Q: What does r2SCAN give for a neutral vacancy on the Al sublattice (V<sub>Al</sub>) (site 1 of 2) in InAl<sub>4</sub>N<sub>5</sub> (space group Imm2) (50 atoms per supercell)?
A: The mean outward displacement of first-shell atoms from the defect site is 0.249 angstrom and the maximum change in position of a host atom is 0.259 angstrom.

Task: estimate the r2SCAN result for a neutral vacancy on the Pt sublattice (V<sub>Pt</sub>) in Fe<sub>2</sub>Pt (space group Pnma) (24 atoms per supercell).
Answer: mean outward displacement of first-shell atoms from the defect site -0.043 angstrom and maximum change in position of a host atom 0.117 angstrom

Task: estimate the r2SCAN result for a neutral Ti-on-Nb antisite defect (Ti<sub>Nb</sub>) (site 1 of 3) in Ti<sub>4</sub>Nb<sub>3</sub> (space group P2<sub>1</sub>/m) (28 atoms per supercell).
Answer: mean outward displacement of first-shell atoms from the defect site -0.007 angstrom and maximum change in position of a host atom 0.076 angstrom

Task: estimate the r2SCAN result for a neutral vacancy on the B sublattice (V<sub>B</sub>) in Zr<sub>2</sub>Co<sub>6</sub>B (space group Fm-3m) (36 atoms per supercell).
Answer: mean outward displacement of first-shell atoms from the defect site -0.088 angstrom and maximum change in position of a host atom 0.088 angstrom

Q: What does r2SCAN give for a neutral vacancy on the Nb sublattice (V<sub>Nb</sub>) (next to 3 Nb and 5 W) in Nb<sub>11</sub>W<sub>5</sub> (space group Pm-3m) (32 atoms per supercell)?
A: The mean outward displacement of first-shell atoms from the defect site is -0.088 angstrom and the maximum change in position of a host atom is 0.179 angstrom.

Task: estimate the r2SCAN result for a neutral Ti-on-Nb antisite (next to 4 Nb, 2 Ta and 2 Ti) in TiTaNb3 (space group P-1) (30-atom cell).
Answer: mean outward displacement of first-shell atoms from the defect site 0.022 angstrom and maximum change in position of a host atom 0.049 angstrom

Q: What does r2SCAN give for a neutral Zr-on-Hf antisite defect (Zr<sub>Hf</sub>) (site 2 of 6) in Hf<sub>6</sub>ZrNbN<sub>8</sub> (space group Cm) (48 atoms per supercell)?
A: The mean outward displacement of first-shell atoms from the defect site is 0.041 angstrom and the maximum change in position of a host atom is 0.043 angstrom.

Q: What does r2SCAN give for a neutral As-on-Bi antisite defect (As<sub>Bi</sub>) in Sc<sub>4</sub>AsSb<sub>2</sub>Bi (space group P2/m) (32 atoms per supercell)?
A: The mean outward displacement of first-shell atoms from the defect site is -0.138 angstrom and the maximum change in position of a host atom is 0.148 angstrom.

Task: estimate the r2SCAN result for a neutral vacancy on the Ni sublattice (V<sub>Ni</sub>) (next to 4 Fe and 8 Pt) in Fe<sub>2</sub>Pt<sub>4</sub>Ni<sub>3</sub> (space group C2/m) (36 atoms per supercell).
Answer: mean outward displacement of first-shell atoms from the defect site -0.021 angstrom and maximum change in position of a host atom 0.048 angstrom

Task: estimate the HSE06 result for a neutral Sr-on-Ga antisite defect (Sr<sub>Ga</sub>) in SrCaGa<sub>4</sub>O<sub>8</sub> (space group Imm2) (28 atoms per supercell).
Answer: mean outward displacement of first-shell atoms from the defect site 0.311 angstrom and maximum change in position of a host atom 0.685 angstrom

Task: estimate the PBEsol result for a neutral vacancy on the Mn sublattice (V<sub>Mn</sub>) in MnRuIrGa (space group R3m) (32 atoms per supercell).
Answer: mean outward displacement of first-shell atoms from the defect site 0.031 angstrom and maximum change in position of a host atom 0.058 angstrom

Task: estimate the r2SCAN result for a neutral Y vacancy in MgYAu2 (space group P4/mmm) (32-atom cell) (remark: doubtful: a label or description may not fit the structure that was computed).
Answer: mean outward displacement of first-shell atoms from the defect site -0.013 angstrom

Q: What does r2SCAN+rVV10 give for a neutral Mo-on-Ta antisite (site 1 of 2) in ZrTa2MoS8 (space group Pmm2) (24-atom cell)?
A: The mean outward displacement of first-shell atoms from the defect site is -0.015 angstrom and the maximum change in position of a host atom is 0.045 angstrom.

Q: What does PBEsol give for a neutral Si vacancy (site 2 of 5) in WTi7Si5Ge3 (space group Pm) (32-atom cell)?
A: The mean outward displacement of first-shell atoms from the defect site is -0.024 angstrom and the maximum change in position of a host atom is 0.298 angstrom.

Q: What does r2SCAN give for a neutral vacancy on the O sublattice (V<sub>O</sub>) (next to 1 Na and 3 Zn) in KNaZn<sub>3</sub>O<sub>4</sub> (space group Cm) (27 atoms per supercell)?
A: The mean outward displacement of first-shell atoms from the defect site is -0.151 angstrom and the maximum change in position of a host atom is 0.222 angstrom.

Task: estimate the r2SCAN result for a neutral vacancy on the Ni sublattice (V<sub>Ni</sub>) in NbCo<sub>4</sub>Ni (space group F-43m) (24 atoms per supercell).
Answer: mean outward displacement of first-shell atoms from the defect site 0.021 angstrom and maximum change in position of a host atom 0.034 angstrom

Q: What does r2SCAN give for a neutral vacancy on the K sublattice (V<sub>K</sub>) in KCu<sub>2</sub>TaSe<sub>4</sub> (space group Pm) (32 atoms per supercell)?
A: The mean outward displacement of first-shell atoms from the defect site is 0.036 angstrom and the maximum change in position of a host atom is 0.241 angstrom.

Q: What does r2SCAN give for a neutral vacancy on the Mo sublattice (V<sub>Mo</sub>) (site 2 of 3) in WMo<sub>7</sub> (space group R-3m) (32 atoms per supercell)?
A: The mean outward displacement of first-shell atoms from the defect site is -0.011 angstrom and the maximum change in position of a host atom is 0.032 angstrom.

Q: What does r2SCAN give for a neutral vacancy on the Cu sublattice (V<sub>Cu</sub>) in Sc<sub>3</sub>CuO (space group Cmcm) (30 atoms per supercell)?
A: The mean outward displacement of first-shell atoms from the defect site is 0.000 angstrom and the maximum change in position of a host atom is 0.047 angstrom.

Task: estimate the r2SCAN result for a neutral Nb vacancy in MgNbPt2 (space group P4/mmm) (32-atom cell).
Answer: mean outward displacement of first-shell atoms from the defect site -0.044 angstrom and maximum change in position of a host atom 0.056 angstrom

Task: estimate the r2SCAN result for a neutral vacancy on the In sublattice (V<sub>In</sub>) in Rb<sub>2</sub>TlInO<sub>4</sub> (space group P2/m) (32 atoms per supercell).
Answer: mean outward displacement of first-shell atoms from the defect site 0.315 angstrom and maximum change in position of a host atom 0.357 angstrom

Task: estimate the r2SCAN result for a neutral vacancy on the Sn sublattice (V<sub>Sn</sub>) in MgPt<sub>6</sub>Sn (space group P4/mmm) (32 atoms per supercell).
Answer: mean outward displacement of first-shell atoms from the defect site -0.058 angstrom and maximum change in position of a host atom 0.063 angstrom

Task: estimate the r2SCAN+D3(BJ) result for a neutral vacancy on the Se sublattice (V<sub>Se</sub>) (site 1 of 5) in In<sub>7</sub>GaTe<sub>3</sub>Se<sub>5</sub> (space group P3m1) (48 atoms per supercell).
Answer: mean outward displacement of first-shell atoms from the defect site -0.393 angstrom and maximum change in position of a host atom 0.393 angstrom

Q: What does r2SCAN give for a neutral vacancy on the Zn sublattice (V<sub>Zn</sub>) (site 3 of 6) in MgZn<sub>6</sub>Se<sub>7</sub> (space group R3m) (42 atoms per supercell)?
A: The mean outward displacement of first-shell atoms from the defect site is -0.073 angstrom and the maximum change in position of a host atom is 0.101 angstrom.

Q: What does r2SCAN give for a neutral vacancy on the Pd sublattice (V<sub>Pd</sub>) (site 2 of 4) in Pd<sub>13</sub>Tl<sub>9</sub> (space group P-3m1) (44 atoms per supercell)?
A: The mean outward displacement of first-shell atoms from the defect site is -0.026 angstrom and the maximum change in position of a host atom is 0.115 angstrom.

Task: estimate the r2SCAN result for a neutral vacancy on the Sn sublattice (V<sub>Sn</sub>) in SnSi<sub>5</sub>CGe<sub>5</sub> (space group Pmm2) (48 atoms per supercell).
Answer: mean outward displacement of first-shell atoms from the defect site -0.396 angstrom and maximum change in position of a host atom 0.573 angstrom

Q: What does r2SCAN give for a neutral vacancy on the Zn sublattice (V<sub>Zn</sub>) in CaZnTeO<sub>5</sub> (space group C2/c) (32 atoms per supercell)?
A: The mean outward displacement of first-shell atoms from the defect site is -0.010 angstrom and the maximum change in position of a host atom is 0.666 angstrom.

Task: estimate the r2SCAN result for a neutral Pd vacancy in CoPdSi4 (space group R-3m) (24-atom cell).
Answer: mean outward displacement of first-shell atoms from the defect site -0.164 angstrom and maximum change in position of a host atom 0.230 angstrom

Q: What does r2SCAN give for a neutral vacancy on the N sublattice (V<sub>N</sub>) (next to 3 Nb and 3 Zr) in ZrTiNb<sub>2</sub>N<sub>4</sub> (space group P3m1) (32 atoms per supercell)?
A: The mean outward displacement of first-shell atoms from the defect site is 0.013 angstrom and the maximum change in position of a host atom is 0.037 angstrom.

Task: estimate the r2SCAN result for a neutral vacancy on the Te sublattice (V<sub>Te</sub>) (site 1 of 2) in La<sub>4</sub>AsTe<sub>3</sub> (space group R-3m) (32 atoms per supercell).
Answer: mean outward displacement of first-shell atoms from the defect site -0.038 angstrom and maximum change in position of a host atom 0.082 angstrom

Task: estimate the r2SCAN result for a neutral Te vacancy (site 5 of 6) in MgCd2Te3 (space group Cm) (36-atom cell).
Answer: mean outward displacement of first-shell atoms from the defect site -0.366 angstrom and maximum change in position of a host atom 1.244 angstrom

Q: What does r2SCAN give for a neutral P-on-Fe antisite defect (P<sub>Fe</sub>) (11-fold site) in ZrFe<sub>6</sub>P<sub>4</sub> (space group P-6m2) (33 atoms per supercell)?
A: The mean outward displacement of first-shell atoms from the defect site is -0.013 angstrom and the maximum change in position of a host atom is 0.305 angstrom.